Relaxed structures from a DFT study of S substituting for Si at the coincidence interface of tetragonal MoSi2(110) with O-terminated α-quartz SiO2(0001)

They can include metastable forms and reference structures, such as a clean host or a free molecule. Learned potentials proposed many of the starting structures, and made any amorphous part.

A periodic cell (Mo47O84SSi128), relaxed in r2SCAN with the first 48 atoms held:
260
Lattice="13.5521 0 0 6.7438 11.755 0 -0.2335 0.089 22.9267" pbc="T T T"
Si 16.516 5.208 0.252
Si 14.206 8.975 0.281
Si 16.353 10.419 0.336
Si 7.395 2.476 0.444
Si 11.933 5.32 0.374
Si 7.378 5.059 0.493
Si 9.69 6.48 0.521
Si 7.354 10.395 0.459
Si 11.919 10.469 0.474
Mo 9.691 11.632 0.635
Si 2.939 2.711 0.666
Mo 9.672 3.852 0.741
Mo 14.16 3.919 0.703
Mo 7.372 7.801 0.739
Mo 16.52 7.82 0.676
Mo 18.681 11.581 0.721
Si 5.207 1.284 0.845
Mo 5.17 3.839 0.82
Si 14.221 6.475 0.783
Mo 11.906 7.844 0.814
Mo 14.148 11.671 0.774
Si 9.551 1.259 0.918
Si 5.196 6.381 0.853
Si 9.777 9.135 0.862
Si 18.684 9.075 0.961
Si 13.561 1.619 1.105
Si 11.735 5.017 20.385
Si 16.52 6.663 20.63
Si 7.005 3.799 20.745
Si 12.997 10.16 20.708
Si 10.858 0.272 20.845
Si 2.146 1.629 20.866
O 11.549 3.495 20.899
Si 7.978 8.313 20.953
O 2.802 5.294 21.49
O 13.618 8.91 21.526
O 2.365 0.235 21.636
O 16.378 7.924 21.607
O 7.434 2.557 21.688
O 6.739 5.064 21.739
O 11.591 6.006 21.662
O 17.234 10.795 21.851
O 12.468 11.173 21.883
O 11.331 1.356 22
O 8.478 7.139 22.009
O 7.2 9.367 21.969
O 1.94 2.75 22.056
Si 11.523 3.014 22.494
Si 4.028 0.562 2.941
Mo 1.798 1.884 2.882
Si 8.573 3.201 2.915
Si 13.044 3.303 2.928
Si 6.303 4.48 2.928
Si 10.803 4.497 2.859
Si 15.308 4.527 2.894
Mo 8.554 5.824 2.936
Si 10.817 7.128 2.938
Si 15.352 7.145 2.918
Si 8.513 8.41 2.932
Si 13.058 8.451 2.912
Si 8.549 11.035 2.889
Si 13.069 11.019 2.903
Si 17.546 11.033 2.888
Si 8.532 0.552 3.008
Mo 6.289 1.89 3.011
Mo 10.83 1.869 2.988
Si 4.047 3.227 2.963
Mo 4.035 5.828 3.005
Mo 13.07 5.837 2.956
Si 6.31 7.114 2.974
Si 17.535 8.42 3.015
Mo 6.296 9.727 3.011
Mo 10.785 9.743 3.015
Mo 15.323 9.727 3.001
Si 13.069 0.472 3.065
Si 5.184 1.242 5.187
Si 9.701 1.247 5.217
Si 0.667 1.253 5.208
Si 2.891 2.545 5.188
Si 7.433 2.546 5.239
Si 11.933 2.551 5.232
Mo 14.198 3.842 5.191
Mo 5.162 3.86 5.22
Mo 9.688 3.852 5.214
Si 2.899 5.167 5.219
Si 7.441 5.159 5.194
Si 11.937 5.162 5.206
Si 9.659 6.444 5.178
Si 5.149 6.461 5.205
Si 14.175 6.462 5.178
Mo 7.42 7.765 5.225
Mo 11.929 7.761 5.21
Mo 16.449 7.761 5.232
Si 5.162 9.082 5.232
Si 9.674 9.078 5.196
Si 14.195 9.085 5.185
Si 7.405 10.365 5.24
Si 11.924 10.377 5.217
Si 16.427 10.372 5.207
Mo 9.644 11.709 5.199
Mo 14.176 11.693 5.236
Mo 18.697 11.687 5.234
Si 4.032 0.573 7.422
Mo 10.791 1.91 7.446
Si 10.804 7.107 7.442
Si 15.322 7.136 7.434
Mo 10.781 9.718 7.442
Mo 15.305 9.712 7.45
Si 8.551 0.596 7.529
Si 13.057 0.603 7.459
Mo 1.768 1.901 7.455
Mo 6.276 1.901 7.459
Si 4.047 3.216 7.459
Si 8.553 3.193 7.544
Si 13.058 3.195 7.52
Si 6.292 4.498 7.478
Si 10.807 4.485 7.536
Si 15.333 4.502 7.497
Mo 4.021 5.828 7.463
Mo 8.55 5.791 7.48
Mo 13.081 5.796 7.48
Si 6.29 7.122 7.48
Si 8.545 8.406 7.477
Si 13.053 8.426 7.468
Si 17.61 8.464 7.528
Mo 6.279 9.711 7.481
Si 8.518 11.02 7.473
Si 13.034 11.028 7.479
Si 17.554 11.026 7.49
Si 5.107 1.257 9.649
Si 2.939 2.442 9.641
Mo 5.141 3.861 9.615
Mo 18.727 11.618 9.616
Mo 9.589 11.664 9.642
Si 0.627 1.204 9.684
Si 7.437 5.106 9.727
Si 5.151 6.502 9.701
Si 9.717 6.459 9.687
Si 14.212 6.484 9.672
Mo 7.45 7.727 9.707
Mo 11.963 7.741 9.655
Mo 16.451 7.858 9.679
Si 9.743 9.042 9.723
Si 11.855 10.372 9.741
Si 16.333 10.51 9.729
Mo 14.043 11.667 9.674
Si 7.321 2.524 9.778
Mo 14.325 3.813 9.784
Mo 9.691 3.92 9.812
Si 12.022 5.143 9.782
Si 2.987 5.302 9.787
Si 14.187 9.124 9.751
Si 7.397 10.317 9.761
S 10.604 1.716 9.976
Mo 5.138 9.169 10.227
Mo 12.419 2.717 10.981
Si 2.222 4.057 11.796
Si 6.804 0.62 11.898
O 9.865 3.844 11.925
Si 7.587 6.795 11.92
Si 16.639 8.756 11.907
Si 8.997 11.365 11.923
Si 12.327 7.596 11.978
O 3.585 3.256 12.33
O 18.247 8.861 12.518
O 5.489 1.353 12.563
O 13.64 6.994 12.733
O 0.968 0.074 12.818
O 12.803 2.148 12.751
O 8.705 6.031 12.819
O 9.653 10.168 12.789
O 6.258 6.72 12.901
O 15.767 9.664 12.918
O 15.365 4.965 13.093
O 7.761 0.312 13.182
Si 9.362 4.584 13.247
O 11.396 8.128 13.198
Si 4.554 2.425 13.35
Si 5.521 7.958 13.634
Si 13.53 1.033 13.68
Si 14.38 6.037 13.812
Si 10.477 9.289 13.845
Si 15.256 10.835 13.917
O 5.547 3.438 14.117
O 8.217 3.731 14.064
O 3.565 1.606 14.343
O 10.602 4.901 14.259
O 6.681 8.861 14.318
O 12.401 0.152 14.437
O 13.237 5.257 14.629
O 4.413 7.399 14.65
O 11.476 10.31 14.598
O 15.32 6.968 14.748
O 16.528 11.434 14.676
O 0.914 1.794 14.754
O 9.371 8.554 14.754
O 14.169 10.146 14.887
Si 6.899 3.63 15.004
Si 11.779 5.147 15.333
Si 2.379 1.851 15.43
Si 7.902 8.762 15.397
Si 17.895 11.775 15.457
Si 16.683 7.143 15.607
Si 12.734 10.292 15.619
O 6.712 5.017 15.815
O 7.003 2.375 16.035
O 2.562 3.329 16.023
O 11.492 6.535 16.127
O 10.916 1.419 16.221
O 7.944 10.143 16.216
O 7.634 7.482 16.315
O 11.884 3.897 16.354
O 12.695 11.689 16.411
O 3.401 5.801 16.453
O 12.551 8.997 16.545
O 18.168 10.558 16.496
O 2.482 0.703 16.56
O 16.532 8.439 16.559
Si 7.272 6.04 16.927
Si 6.557 1.252 17.12
Si 2.744 4.485 17.128
Si 11.322 2.639 17.195
Si 12.001 7.631 17.203
Si 8.537 11.188 17.293
Si 17.347 9.527 17.449
O 8.623 5.407 17.547
O 14.836 4.87 17.708
O 7.896 0.804 17.926
O 9.994 3.141 17.978
O 6.095 6.313 17.998
O 13.262 7.029 17.998
O 5.373 1.82 18.068
O 10.742 8.053 18.14
O 7.259 11.678 18.142
O 12.472 2.089 18.2
O 9.68 10.497 18.203
O 3.746 3.939 18.257
O 16.248 10.386 18.28
O 4.886 8.732 18.353
Si 9.345 4.469 18.644
Si 14.177 5.934 18.742
Si 15.326 11.532 18.973
Si 13.242 0.957 19.063
Si 4.529 2.784 19.066
Si 5.547 7.414 19.053
Si 10.358 9.316 19.081
O 10.555 5.319 19.311
O 15.389 6.7 19.468
O 8.206 4.055 19.704
O 13.207 5.129 19.742
O 11.724 9.804 19.779
O 14.133 10.847 19.801
O 3.428 1.952 19.919
O 4.438 6.686 19.944
O 6.858 7.845 19.91
O 18.889 11.826 19.888
O 9.565 0.634 19.954
O 0.76 1.677 20.03
O 5.601 3.5 20.021
O 9.269 8.876 20.196

A periodic cell (Mo47O84SSi128), relaxed in r2SCAN with the first 48 atoms held:
260
Lattice="13.5521 0 0 6.7438 11.755 0 -0.2335 0.089 22.9267" pbc="T T T"
Si 16.516 5.208 0.252
Si 14.206 8.975 0.281
Si 16.353 10.419 0.336
Si 7.395 2.476 0.444
Si 11.933 5.32 0.374
Si 7.378 5.059 0.493
Si 9.69 6.48 0.521
Si 7.354 10.395 0.459
Si 11.919 10.469 0.474
Mo 9.691 11.632 0.635
Si 2.939 2.711 0.666
Mo 9.672 3.852 0.741
Mo 14.16 3.919 0.703
Mo 7.372 7.801 0.739
Mo 16.52 7.82 0.676
Mo 18.681 11.581 0.721
Si 5.207 1.284 0.845
Mo 5.17 3.839 0.82
Si 14.221 6.475 0.783
Mo 11.906 7.844 0.814
Mo 14.148 11.671 0.774
Si 9.551 1.259 0.918
Si 5.196 6.381 0.853
Si 9.777 9.135 0.862
Si 18.684 9.075 0.961
Si 13.561 1.619 1.105
Si 11.735 5.017 20.385
Si 16.52 6.663 20.63
Si 7.005 3.799 20.745
Si 12.997 10.16 20.708
Si 10.858 0.272 20.845
Si 2.146 1.629 20.866
O 11.549 3.495 20.899
Si 7.978 8.313 20.953
O 2.802 5.294 21.49
O 13.618 8.91 21.526
O 2.365 0.235 21.636
O 16.378 7.924 21.607
O 7.434 2.557 21.688
O 6.739 5.064 21.739
O 11.591 6.006 21.662
O 17.234 10.795 21.851
O 12.468 11.173 21.883
O 11.331 1.356 22
O 8.478 7.139 22.009
O 7.2 9.367 21.969
O 1.94 2.75 22.056
Si 11.523 3.014 22.494
Si 4.028 0.56 2.945
Mo 1.795 1.881 2.886
Si 8.573 3.2 2.913
Si 13.041 3.301 2.926
Si 6.303 4.478 2.927
Si 10.803 4.497 2.86
Si 15.307 4.523 2.901
Mo 8.554 5.824 2.934
Si 10.817 7.126 2.939
Si 15.351 7.145 2.923
Si 8.513 8.411 2.932
Si 13.06 8.451 2.918
Si 8.547 11.034 2.896
Si 13.071 11.017 2.908
Si 17.549 11.03 2.898
Si 8.535 0.549 3.012
Mo 6.287 1.891 3.011
Mo 10.832 1.866 2.99
Si 4.045 3.224 2.965
Mo 4.033 5.827 3.008
Mo 13.071 5.836 2.958
Si 6.308 7.114 2.977
Si 17.536 8.419 3.026
Mo 6.293 9.726 3.018
Mo 10.786 9.742 3.017
Mo 15.327 9.722 3.01
Si 13.068 0.471 3.076
Si 0.659 1.245 5.232
Si 5.184 1.235 5.193
Si 9.708 1.242 5.228
Si 2.889 2.534 5.197
Si 7.434 2.54 5.229
Si 11.933 2.543 5.232
Mo 9.69 3.846 5.207
Mo 14.196 3.835 5.188
Mo 5.161 3.854 5.223
Si 2.897 5.16 5.216
Si 7.441 5.153 5.191
Si 11.939 5.157 5.213
Si 9.663 6.444 5.175
Si 5.143 6.457 5.204
Si 14.176 6.465 5.188
Mo 7.418 7.759 5.222
Mo 11.928 7.758 5.207
Si 9.675 9.078 5.203
Si 14.197 9.089 5.213
Si 11.926 10.375 5.229
Si 16.435 10.374 5.22
Mo 9.643 11.703 5.204
Mo 14.173 11.696 5.226
Mo 16.45 7.754 5.256
Si 5.15 9.078 5.255
Si 7.401 10.36 5.259
Mo 18.69 11.685 5.253
Si 4.031 0.561 7.432
Si 15.287 4.473 7.448
Si 6.308 7.13 7.436
Si 10.806 7.1 7.44
Mo 15.273 9.735 7.42
Si 8.573 0.557 7.509
Si 13.028 0.564 7.517
Mo 1.766 1.889 7.469
Mo 6.304 1.881 7.461
Mo 10.802 1.908 7.486
Si 4.051 3.196 7.467
Si 8.575 3.184 7.511
Si 6.297 4.487 7.476
Si 10.81 4.467 7.534
Mo 4.029 5.803 7.477
Mo 8.556 5.784 7.468
Mo 13.073 5.786 7.474
Si 15.332 7.15 7.486
Si 8.545 8.405 7.486
Si 13.059 8.421 7.464
Mo 6.285 9.704 7.467
Mo 10.785 9.718 7.453
Si 8.507 11.016 7.489
Si 13.048 11.036 7.51
Si 13.047 3.168 7.559
Si 17.566 8.488 7.614
Si 17.555 11.012 7.596
Si 5.104 1.273 9.646
Mo 5.161 3.872 9.602
Si 2.838 5.152 9.616
Si 5.229 6.563 9.602
Mo 11.957 7.742 9.642
Mo 9.577 11.655 9.644
Si 14.116 1.247 9.702
Si 2.921 2.447 9.68
Si 7.365 2.562 9.737
Si 7.469 5.101 9.713
Si 12.032 5.061 9.743
Si 9.724 6.411 9.682
Si 14.184 6.472 9.714
Mo 7.449 7.712 9.715
Mo 16.476 7.756 9.687
Si 9.736 9.034 9.728
Si 14.254 9.122 9.699
Si 7.351 10.285 9.746
Mo 18.69 11.649 9.741
Mo 14.095 11.744 9.729
Si 9.761 1.15 9.754
Mo 9.722 3.82 9.789
Mo 14.283 3.814 9.778
Si 11.855 10.361 9.767
Mo 5.14 9.121 10.569
Mo 11.897 2.472 10.809
Si 16.168 10.301 10.784
S 3.891 5.936 11.388
Si 6.704 0.692 11.922
O 10.052 3.637 11.939
Si 15.527 3.965 11.918
Si 7.694 6.778 11.94
Si 8.904 11.364 11.907
Si 12.304 7.61 11.968
O 3.339 3.156 12.416
O 5.098 8.942 12.444
O 5.302 1.332 12.484
O 15.926 10.313 12.451
O 12.485 2.03 12.62
O 0.831 0.088 12.716
O 8.853 5.883 12.654
O 13.593 7.003 12.752
O 9.55 10.211 12.835
O 6.509 6.763 13.073
O 11.34 8.17 13.141
O 7.65 0.598 13.246
Si 9.437 4.445 13.202
O 15.153 4.867 13.205
Si 4.431 2.393 13.362
Si 13.369 1.05 13.559
Si 5.653 8.026 13.659
Si 15.266 11.048 13.725
Si 10.456 9.335 13.829
Si 14.313 6.076 13.871
O 8.19 3.681 13.969
O 5.508 3.384 14.057
O 10.593 4.809 14.289
O 12.355 0.143 14.44
O 3.514 1.568 14.41
O 14.377 1.872 14.548
O 6.723 8.929 14.472
O 14.184 10.13 14.538
O 11.497 10.353 14.523
O 4.448 7.461 14.571
O 15.351 6.995 14.694
O 16.444 11.514 14.706
O 13.178 5.383 14.76
O 9.418 8.575 14.789
Si 6.879 3.569 14.936
Si 2.227 1.868 15.365
Si 11.716 5.148 15.398
Si 12.832 10.242 15.442
Si 16.732 7.143 15.53
Si 7.965 8.716 15.483
Si 17.845 11.785 15.453
O 6.703 4.934 15.791
O 6.988 2.313 15.97
O 2.41 3.337 15.982
O 10.913 1.422 16.245
O 11.355 6.517 16.188
O 3.434 5.76 16.334
O 7.72 7.357 16.277
O 12.667 8.889 16.304
O 12.849 11.575 16.348
O 11.869 3.901 16.414
O 8.015 10.005 16.423
O 2.267 0.721 16.498
O 18.12 10.554 16.473
O 16.559 8.388 16.551
Si 7.272 5.956 16.905
Si 6.581 1.189 17.07
Si 2.741 4.486 17.063
Si 11.998 7.665 17.132
Si 11.321 2.624 17.231
Si 17.343 9.501 17.433
Si 8.515 11.202 17.355
O 8.603 5.301 17.539
O 14.878 4.941 17.706
O 7.915 0.803 17.92
O 5.368 1.73 18.018
O 10.008 3.097 18.049
O 6.105 6.3 17.973
O 13.222 7.052 17.988
O 10.761 8.233 18.021
O 3.772 3.876 18.145
O 12.485 2.081 18.218
O 7.223 11.636 18.201
O 4.902 8.726 18.337
O 16.236 10.346 18.279
O 9.724 10.678 18.299
Si 9.357 4.443 18.669
Si 14.166 5.973 18.734
Si 4.545 2.743 19.006
Si 5.553 7.399 19.034
Si 15.329 11.514 18.961
Si 13.237 0.951 19.091
Si 10.351 9.396 19.071
O 10.558 5.332 19.309
O 15.356 6.738 19.5
O 13.201 5.138 19.724
O 8.245 4.069 19.763
O 11.714 9.798 19.814
O 14.125 10.845 19.792
O 9.568 0.615 19.946
O 3.428 1.969 19.908
O 5.64 3.473 19.944
O 4.423 6.673 19.911
O 6.845 7.819 19.928
O 18.892 11.816 19.911
O 0.756 1.681 20.045
O 9.246 8.87 20.142

A periodic cell (Mo47O84SSi128), relaxed in r2SCAN with the first 48 atoms held:
260
Lattice="13.5521 0 0 6.7438 11.755 0 -0.2335 0.089 22.9267" pbc="T T T"
Si 16.516 5.208 0.252
Si 14.206 8.975 0.281
Si 16.353 10.419 0.336
Si 7.395 2.476 0.444
Si 11.933 5.32 0.374
Si 7.378 5.059 0.493
Si 9.69 6.48 0.521
Si 7.354 10.395 0.459
Si 11.919 10.469 0.474
Mo 9.691 11.632 0.635
Si 2.939 2.711 0.666
Mo 9.672 3.852 0.741
Mo 14.16 3.919 0.703
Mo 7.372 7.801 0.739
Mo 16.52 7.82 0.676
Mo 18.681 11.581 0.721
Si 5.207 1.284 0.845
Mo 5.17 3.839 0.82
Si 14.221 6.475 0.783
Mo 11.906 7.844 0.814
Mo 14.148 11.671 0.774
Si 9.551 1.259 0.918
Si 5.196 6.381 0.853
Si 9.777 9.135 0.862
Si 18.684 9.075 0.961
Si 13.561 1.619 1.105
Si 11.735 5.017 20.385
Si 16.52 6.663 20.63
Si 7.005 3.799 20.745
Si 12.997 10.16 20.708
Si 10.858 0.272 20.845
Si 2.146 1.629 20.866
O 11.549 3.495 20.899
Si 7.978 8.313 20.953
O 2.802 5.294 21.49
O 13.618 8.91 21.526
O 2.365 0.235 21.636
O 16.378 7.924 21.607
O 7.434 2.557 21.688
O 6.739 5.064 21.739
O 11.591 6.006 21.662
O 17.234 10.795 21.851
O 12.468 11.173 21.883
O 11.331 1.356 22
O 8.478 7.139 22.009
O 7.2 9.367 21.969
O 1.94 2.75 22.056
Si 11.523 3.014 22.494
Si 4.032 0.562 2.942
Mo 1.8 1.885 2.882
Si 8.577 3.202 2.908
Si 13.05 3.305 2.926
Si 6.304 4.479 2.928
Si 10.809 4.5 2.855
Si 15.312 4.527 2.896
Mo 8.557 5.827 2.931
Si 10.824 7.129 2.938
Si 15.355 7.146 2.925
Si 8.519 8.412 2.927
Si 13.064 8.452 2.917
Si 8.552 11.037 2.89
Si 13.073 11.018 2.903
Si 17.55 11.031 2.889
Si 8.536 0.55 3.008
Mo 6.292 1.889 3.007
Mo 10.836 1.868 2.985
Si 4.049 3.227 2.965
Mo 4.037 5.83 3.007
Mo 13.076 5.838 2.959
Si 6.311 7.115 2.974
Si 17.537 8.418 3.024
Mo 6.298 9.726 3.013
Mo 10.791 9.745 3.016
Mo 15.328 9.726 3.006
Si 13.074 0.47 3.067
Si 5.19 1.242 5.186
Si 0.672 1.254 5.213
Si 9.717 1.25 5.207
Si 2.899 2.547 5.197
Si 7.437 2.546 5.221
Si 11.943 2.552 5.216
Mo 5.171 3.849 5.22
Mo 14.207 3.843 5.195
Mo 9.695 3.853 5.198
Si 2.897 5.163 5.216
Si 7.447 5.159 5.182
Si 11.947 5.163 5.207
Si 9.671 6.448 5.168
Si 5.146 6.457 5.216
Si 14.187 6.465 5.195
Mo 7.432 7.769 5.214
Mo 11.941 7.767 5.212
Si 5.166 9.08 5.239
Si 9.686 9.083 5.198
Si 14.207 9.085 5.201
Si 7.413 10.365 5.242
Si 11.937 10.379 5.224
Si 16.435 10.367 5.217
Mo 9.653 11.709 5.199
Mo 14.186 11.689 5.234
Mo 18.703 11.685 5.237
Mo 16.447 7.771 5.253
Si 4.04 0.58 7.413
Mo 1.777 1.887 7.45
Mo 4.063 5.826 7.412
Si 6.334 7.125 7.409
Si 10.812 7.111 7.438
Mo 10.801 9.725 7.448
Si 8.572 0.596 7.472
Si 13.06 0.595 7.465
Mo 6.307 1.891 7.456
Mo 10.813 1.915 7.462
Si 4.034 3.237 7.499
Si 8.577 3.204 7.502
Si 13.063 3.189 7.533
Si 6.291 4.489 7.48
Si 10.811 4.475 7.517
Si 15.326 4.498 7.529
Mo 8.566 5.787 7.464
Mo 13.068 5.801 7.467
Si 15.358 7.082 7.512
Si 8.561 8.412 7.476
Si 13.082 8.416 7.479
Mo 6.287 9.709 7.487
Mo 15.324 9.734 7.5
Si 8.525 11.019 7.481
Si 13.059 11.038 7.505
Si 17.585 11.032 7.505
Si 17.611 8.445 7.573
Si 5.218 6.548 9.519
Si 5.097 1.275 9.612
Mo 11.964 7.753 9.649
Mo 9.6 11.674 9.634
Mo 18.704 11.667 9.639
Si 0.603 1.234 9.661
Si 9.805 1.28 9.736
Si 2.872 2.482 9.696
Si 7.34 2.585 9.71
Mo 5.109 3.908 9.659
Si 7.471 5.123 9.698
Si 11.995 5.101 9.709
Si 9.723 6.441 9.681
Si 14.22 6.38 9.73
Mo 7.472 7.719 9.706
Si 9.745 9.048 9.719
Mo 14.12 11.737 9.708
Mo 14.201 3.793 9.76
Mo 9.713 3.852 9.78
Mo 16.502 7.743 9.768
Si 14.2 9.11 9.765
Si 7.379 10.334 9.763
Si 11.857 10.374 9.755
Si 16.41 10.455 9.757
Mo 5.135 9.148 10.255
Mo 12.046 2.546 10.738
S 3.887 5.658 11.197
Si 2.306 4.183 11.76
Si 6.74 0.553 11.934
O 10.04 3.709 11.923
Si 7.667 6.774 11.925
Si 16.672 8.874 11.9
Si 8.945 11.366 11.901
Si 12.292 7.59 11.979
O 3.421 3.124 12.435
O 5.394 1.281 12.525
O 12.568 2.008 12.543
O 18.27 8.812 12.529
O 8.79 5.903 12.714
O 7.616 11.801 12.732
O 13.587 7 12.762
O 9.633 10.22 12.805
O 6.407 6.746 12.979
O 15.794 9.698 12.967
O 15.194 4.873 13.094
Si 9.429 4.467 13.208
O 11.321 8.123 13.164
O 7.643 0.256 13.253
Si 4.486 2.349 13.371
Si 13.414 1.048 13.536
Si 5.559 7.943 13.657
Si 14.337 6.024 13.822
Si 10.46 9.314 13.835
O 8.219 3.652 13.988
Si 15.231 10.832 13.978
O 5.547 3.353 14.07
O 10.599 4.824 14.285
O 12.371 0.166 14.421
O 3.559 1.528 14.418
O 6.658 8.911 14.351
O 14.41 1.86 14.537
O 11.517 10.298 14.556
O 13.206 5.322 14.718
O 15.356 6.95 14.683
O 4.459 7.345 14.659
O 16.485 11.502 14.7
O 9.358 8.604 14.764
Si 6.906 3.539 14.951
O 14.194 10.095 14.964
Si 2.26 1.829 15.354
Si 11.745 5.127 15.378
Si 7.881 8.723 15.411
Si 17.882 11.778 15.455
Si 16.698 7.096 15.578
Si 12.726 10.247 15.633
O 6.716 4.896 15.812
O 7.011 2.273 15.973
O 2.442 3.283 16.012
O 11.386 6.492 16.182
O 7.633 7.356 16.193
O 10.926 1.4 16.259
O 11.889 3.878 16.392
O 3.381 5.736 16.405
O 7.883 10.008 16.361
O 2.272 0.658 16.467
O 16.545 8.384 16.546
O 12.494 8.938 16.52
O 18.145 10.529 16.457
O 12.667 11.625 16.454
Si 7.265 5.961 16.892
Si 6.559 1.203 17.108
Si 2.708 4.439 17.1
Si 11.326 2.62 17.228
Si 11.944 7.596 17.223
Si 8.485 11.15 17.316
Si 17.35 9.491 17.425
O 8.62 5.363 17.538
O 14.83 4.867 17.722
O 7.908 0.765 17.904
O 9.998 3.115 18.013
O 6.106 6.294 17.971
O 13.223 7.004 18.004
O 5.398 1.806 18.065
O 12.48 2.075 18.226
O 3.737 3.887 18.206
O 10.706 8.064 18.164
O 9.704 10.549 18.201
O 7.241 11.629 18.211
O 4.905 8.713 18.326
O 16.253 10.344 18.271
Si 9.35 4.456 18.651
Si 14.17 5.933 18.749
Si 5.558 7.393 19.034
Si 15.336 11.501 18.959
Si 13.242 0.944 19.092
Si 4.536 2.769 19.051
Si 10.347 9.348 19.085
O 10.561 5.319 19.305
O 15.377 6.708 19.476
O 8.218 4.06 19.723
O 13.214 5.123 19.759
O 11.722 9.812 19.781
O 14.14 10.834 19.8
O 9.573 0.614 19.936
O 3.435 1.949 19.922
O 4.433 6.681 19.925
O 6.863 7.823 19.908
O 18.896 11.812 19.914
O 0.76 1.685 20.04
O 5.606 3.506 20
O 9.251 8.916 20.198
